Calculated properties

## amorphous SiO2 slab bearing 4.1 OH per square nanometer of surface, band of the Hf-N stretch of N bonded to two C and Hf (mixed with the N-C stretch of CH3 bonded to N; one mode per cell) at the reacting site before the step (O)2Hf(NEtMe)2* + H2O → (O)2Hf(NEtMe)(OH)* + HNEtMe (earlier: Hf(NEtMe)4 binds at O-H and loses NEtMe as HNEtMe, then the grafted group loses NEtMe as HNEtMe to another O-H), cell area 1.5 nm²
PBEsol results
remark: one small patch, and a learned potential made the glass
average length of the stretching bonds: 2.027 Å

## intermediate in the gas-phase ligand metathesis MoOF4 + Al(C2H5)3 → MoO(C2H5)F3 + Al(C2H5)2F, in the singlet state, with the new bonds and those yet to be cleaved
ωB97X-V results
r_Al–F (bond formed during the reaction): 1.83 Å
Al–F Mayer BO (bond made in the reaction): 0.48

## elementary step SiF3N(CH3)2* + * → SiF2N(CH3)2* + F* on Mo5Si3(110) with Si termination
optB88-vdW//rev-vdW-DF2 results
remark: the same calculation in rev-vdW-DF2 missed its lab check
E_a from the adsorbed reactant: 0.79 eV
E_a,app (from the gas-phase reactant): 0.19 eV

## polar orthorhombic (Pca21) ZrO2 with Ho on 6.25% of the cation sites and compensating vacancies on 1.56% of the O sites, stress-free, one quasi-random Zr30Ho2O63 cell, uniform polarization reversal with the polar and spacer layers swapping roles
LDA results
remark: not checked against measurements
barrier height for polarization switching: 29.3 meV per formula unit
energy of the switched state relative to the initial state, with the dopant sites unchanged: 17.0 meV per formula unit
spontaneous polarization P_s (half the switched charge along c): 50.0 μC/cm²

## SiH3OCH3 + BH3 → SiH4 + BH2OCH3 (gas-phase ligand exchange)
r2SCAN-D4//ωB97X-D3(BJ) results
remark: not checked against measurements
ΔH‡(298 K) relative to separated reactants on the singlet surface: -18.6 kJ/mol

## adsorbate-free Ni(111) surface, ordered monolayer of the amine C18H39N (R-NH2 → RNH2*, R = octadecyl), areal density 4.81 nm⁻², 1-molecule supercell
rev-vdW-DF2 results
remark: this kind of calculation missed its lab check; such tilts were far too large
cant angle of the chains from the surface normal: 35 deg

## ordered Mg0.5Zn0.5Se (P-4m2, #115), silicon incorporated on the zinc sublattice, ordered alloy, under the most favorable growth conditions for the defect, Δμ_Si = 0 eV and Δμ_Zn = -0.81 eV relative to the elemental phases
r2SCAN+rVV10 with HSE06 band edges results
remark: not checked against measurements
formation energy at the VBM for charge state +2: -1.66 eV
formation energy at the VBM for charge state +1: 0.22 eV
formation energy at the VBM for charge state 0: 2.07 eV
formation energy at the VBM for charge state -1: 5.22 eV
formation energy (E_F = E_g/2): 1.28 eV

## α-alumina, yttrium incorporated on the aluminum sublattice next to chlorine incorporated on the oxygen sublattice, charge +2, spin 1/2, about C1 symmetry, nucleus: O with 4 Al at 1.87 to 2.01 Å, 2.47 Å from the atom with the most spin
HSE06 results
a_iso(¹⁷O): -13.0 MHz
A_dip(¹⁷O) (A∥ = A_iso + 2A_dip): -15.9 MHz
net spin within the atom's Voronoi cell: 0.089 electrons
integrated s spin density inside the atomic PAW sphere: 0.002 electrons
p contribution to the site's PAW-sphere spin magnetisation: 0.080 electrons

## TiN(111) with a full next-N-site layer of O, one in three of them bearing H, band of the antisymmetric Ti-O stretch of O bonded to three Ti (16 modes per cell), cell area 0.9 nm²
rev-vdW-DF2 results
remark: not checked against measurements; an idealized termination
per-cell infrared absorption intensity for light polarized normal to the surface: 0.0 km/mol

## gas-phase ion-pair dissociation e⁻ + WF5(NH2) → WF4(NH2)⁺ + F⁻ + e⁻
CCSD(T)//ωB97X-D3(BJ) results
remark: not checked against measurements
reaction threshold energy from thermochemistry at 0 K: 9.58 eV

## GaN(0001) with 75% of the surface Ga atoms terminated by OH and 25% by H2O, after adsorption of 7.6 HCl/nm², removal of one surface atom as GaCl3(g), 1.05 nm² surface cell
r2SCAN+rVV10 results
remark: not checked against measurements; a rebuilt layer, which a real surface needn't reach; an upper bound; the polar slab has an unscreened field; the starting surface has a lower form
removal energy of the most easily removed site found, with surface species providing any ligands: 3.82 eV

## CuI (F-43m), in tension along [111], other stresses relaxed
r²SCAN results
elastic modulus E in the small-strain limit: 59 GPa

## the reaction Co(tmeda)Cl2* → Co(CH3N(CH3)CH2CHN(CH3)CH3)Cl2* + H* on Co(0001), tmeda: tetramethylethylenediamine
r2SCAN+rVV10//rev-vdW-DF2 results
remark: this method puts whole depositions too far uphill; a bond is so stretched that an adsorbate may be little more than its pieces
ΔE_r (each adsorbed species calculated separately): 1.01 eV

## C on O's site near the interface of amorphous SiO2 on β-Ga2O3(-201), at a depth of 3.2 Å inside the β-Ga2O3, measured from interface 1
HSE06 results
remark: one site in one model; a metastable level; this method missed its lab check
(+1/0) trap energy level above the β-Ga2O3 valence band (E_T − E_V): 2.48 eV
(0/-1) trap energy level above the β-Ga2O3 valence band (E_T − E_V): 2.77 eV
(-1/-2) trap energy level above the β-Ga2O3 valence band (E_T − E_V): 2.19 eV

## H-precovered InN(0001), reaction site excepted, reaction AlCl3(g) + NH2* → NH(AlCl2)* + HCl(g) (exchange with a surface group; the two bonds swap partners) at a surface In atom, H adatoms at 0.75 per surface atom, one of them on an adjacent In, 1.30 nm² cell
r2SCAN+rVV10 results
remark: not checked against measurements; other bonds change too; the surface rearranged as it relaxed
reaction energy from separated reactants to separated products: -0.24 eV
reaction energy ΔE, separated reactants → adsorbed products (before desorption): -0.48 eV
energy cost of desorbing the gaseous product from the surface: 0.24 eV

## bimolecular gas-phase insertion step SiCl2 + Nb(CH3)3Cl2 → Nb(SiCl3)(CH3)3Cl
PW6B95-D3(BJ)//ωB97X-D3(BJ) results
remark: the same calculation in ωB97M-V missed its lab check on transition metals' reaction enthalpies
enthalpy of reaction at 298 K: -99.0 kJ/mol

## inward migration of S at Si-terminated MnP-type RhSi(011), b < a < c, 1.3 S/nm², surface to ≤ 2.15 Å subsurface, most stable sites
BEEF-vdW on rescaled rev-vdW-DF2 geometries results
remark: not checked against measurements; the saddle leads to a state with a displaced host atom
effective barrier for the overall process, ZPE not included: 3.94 eV

## N absorbed interstitially just under the Al-terminated Al3Ti(110) surface, least tightly bound of 4 adsorbed N per cell (5.7 per nm²), incorporated at its most favorable site up to 2.15 Å into the slab, with the others kept on the surface
rev-vdW-DF2 results
height of N relative to the top atomic plane of the clean surface: -0.82 Å
distance between N and the closest Al atom: 1.88 Å
distance between N and the closest Ti atom: 1.89 Å
distance d_N–N to the nearest neighbouring N of the overlayer: 2.88 Å
q_Bader(N): -2.12 e

## InP (P63mc), wurtzite structure, in shear on (0001) along [1-100], other stresses relaxed
r²SCAN results
remark: on a k-mesh that may miss the band edges
calculated E_g at 17.5% strain in shear: 0.61 eV
calculated E_g at 21% strain in shear: 0.57 eV
calculated E_g at 24.5% strain in shear: 0.54 eV
calculated E_g at 28% strain in shear: 0.48 eV
calculated E_g at 31.5% strain in shear: 0.30 eV
calculated E_g at 35% strain in shear: 0.00 eV

## regular germanium-germanium bond near the interface of GeO2 with (001) germanium (structural model 2), 0.0 Å into the Ge from interface 1, total charge 0, reaction: Ge-Ge + HF → Ge-F + H-Ge
r2SCAN + harmonic transition-state theory results
remark: one path at one site in one model; may include a change elsewhere in the stack; only H's modes are counted; no tunnelling; not checked against measurements
k_f,H/k_f,D at 125 °C: 4.0
k_f,H/k_f,D at 400 °C: 2.3

## a-InGaZnO (In:Ga:Zn = 2:1:3), O atom (bonded to 3 In and 1 Zn; 3.63 Å from the defect) at interstitial H (charge +1; as a hydroxyl; nearest metals Ga at 2.5 Å, In at 2.5 Å, Ga at 2.8 Å, Zn at 2.9 Å and In at 2.9 Å)
r²SCAN results
remark: such values missed their lab check; a learned potential made the glass
NQCC C_Q for ¹⁷O: 4.19 MHz
electric-field-gradient (EFG) asymmetry η: 0.67

## 2-atom Au cluster on the hydroxylated m-HfO2 (-111) surface, with terminal and bridging OH coverages of 2.3 and 2.3 nm⁻², lowest-energy geometry found, no chemical reaction with the support
r2SCAN+rVV10 results
remark: this method missed its lab check
E_b/n relative to isolated adatoms (positive = attractive): 1.25 eV
single-atom removal energy, referenced to an isolated adatom on the surface: 2.50 eV
E/atom above the bulk metal: 1.29 eV
E_b = (E_slab + n E_atom − E_cluster/slab)/n: 2.53 eV

## Ir(Me-amd)(CO)2 adsorbed on Ir(111) precovered with 23.0 B per nm², 1.61 nm² cell, Me-amd: N,N'-dimethylacetamidinate
rev-vdW-DF2 results
remark: this method missed its lab check on clean surfaces; the layer has a lower arrangement that the search missed; the search may have missed a lower arrangement of the layer
adsorption energy, with more negative values meaning stronger binding: -3.14 eV

## reaction Ru(acac)2(CO)2* + O* → Ru(CH3C(O)CHC(CH2)O)(acac)(CO)2* + OH* on Ru(10-11), acac: acetylacetonate
rev-vdW-DF2 results
stretched C-H bond length in the TS geometry (bond breaking): 1.51 Å
forming H-O bond distance at the TS: 1.18 Å
imaginary frequency of the transition state (magnitude, rigid slab): 1177 cm⁻¹
net atomic Bader charges summed over the adsorbate in the transition state: -2.46 e
zero-point energy correction to the forward activation energy: -0.10 eV

## reaction Rh(CH2CHCHCH2)(Cp)* + O* → Rh(cyclo[CCHCHCHCH])(CH2CHCHCH2)* + OH* on Rh(100)
harmonic transition-state theory on RPBE//rev-vdW-DF2 results
remark: an adsorbate's ring lies on the surface, and has nearly left its metal; a lower path, on which other bonds change too, may exist
log10 of the forward rate constant in s⁻¹ at 200 °C, per site at unit coverages: -3.6
log10 of the forward rate constant in s⁻¹ at 300 °C, per site at unit coverages: -0.8
log10 of the forward rate constant in s⁻¹ at 400 °C, per site at unit coverages: 1.2
log10 k_b (s⁻¹ per site, unit coverages) at 300 °C: -9.0

## beta-Ga2O3 (C2/m), Al on Ga's site next to a vacancy of O, on the O site with 3 Ga neighbours at a mean 1.91 Å and the Ga site with 6 O neighbours at a mean 2.00 Å, net spin 0 μB at charge +2 and 1 μB at charge +1, in a metastable form at charge +2
HSE06 results
remark: one charge is never the lowest (negative U); the pair isn't bound at some charges; one vibration describes it poorly; from an extrapolated curve; such values missed their lab check
Huang-Rhys parameter for charge state +1, from the relaxed geometry of charge state +2: 96

## Bi3SbTe6 (R-3m), interstitial Si, an ordered alloy
HSE06 + a hydrogenic model with r2SCAN's band mass results
remark: a lower state may be missing; spin-orbit coupling matters here, and is left out; this method missed its lab check
(+/2+) thermodynamic transition level above the valence band edge: 0.72 eV
(+/2+) thermodynamic transition level below the conduction band edge: 0.00 eV
(0/+) thermodynamic transition level above the valence band edge: 0.72 eV
(0/+) thermodynamic transition level below the conduction band edge: 0.00 eV

## CaO (Fm-3m), in tension along [111], other stresses relaxed
r²SCAN results
remark: past the first instability in r2SCAN
true tensile stress at 20% strain: 39.0 GPa
true tensile stress at 22.5% strain: 42.6 GPa
true tensile stress at 25% strain: 45.8 GPa
true tensile stress at 27.5% strain: 48.4 GPa
true tensile stress at 30% strain: 50.7 GPa
true tensile stress at 32.5% strain: 52.5 GPa

## W substituting for Si at the coherent interface of C54 TiSi2(001) with O-terminated α-quartz SiO2(0001), substituting for Si 3.5 Å from the interface plane, one solute atom per 0.59 nm², matched at 1:1 surface cells, rotated by 0.1°, SiO2 strained by -2.9% and -3.4%, with a the shortest axis and c the longest
r²SCAN results
remark: not checked against measurements; an idealized interface, with no sites tried inside the SiO2; may not be fully relaxed
energy of the segregated solute minus that of the solute on a substitutional site in bulk TiSi2: -0.44 eV

## P substituting for Si, plus added H, near the SiO2/Si(001) interface in structural model 3, in the silicon, 7.7 Å away from interface 1
r²SCAN results
remark: one site in one model; the passivant doesn't stay bonded at the defect; its depth differs with its charge; not checked against measurements
E_bind (E_F at Si VBM, relative to interstitial H at 8.3 Å depth in Si, positive = bound): -0.28 eV

## formation of SiH3SiH2* and SiH3* from Si3H8* on the Si-terminated (110) face of Mo3Si precoated with silicon at 8.9 at./nm², surface cell area 1.35 nm²
r2SCAN+rVV10//rev-vdW-DF2 results
remark: the same calculation in rev-vdW-DF2 missed its lab check on clean surfaces' barriers
E_a from the adsorbed reactant: 0.71 eV
reverse activation energy relative to the separately adsorbed products: 2.19 eV
E_a,app (from the gas-phase reactant): 0.17 eV

## otherwise hydrogen-terminated Si(110) surface, band of the Si-H stretch of SiH bonded to three Si (2 modes per cell) beside the reacting site before the step Ge2H6(g) → GeH3* + GeH3* (at two bonded surface atoms (bare Si and bare Ge)), cell area 1.3 nm²
PBEsol results
intensity-weighted harmonic frequency ΣI_iω_i/ΣI_i: 2081 cm⁻¹